Calculated properties

Mg₂GeSe₄ (Fd-3m, No. 227), +1.5% biaxial strain in the (001) plane | LDA | calculated E_gap: 0.00 eV [experiment: unstrained Mg2GeSe4 (orthorhombic, Pnma): band gap = 2.02 eV (single crystal)]
ZrSe₂O₆ (P-3m1, No. 164), -1.5% biaxial strain in the (0001) plane | rev-vdW-DF2 | calculated E_gap: 3.84 eV
Mn2Zr2CSi2 (I4/mmm) | PBEsol | calculated E_gap: 0.00 eV
CoPtNi₂Ag₄ (I4mm, No. 107) | HISS | calculated E_gap: 0.00 eV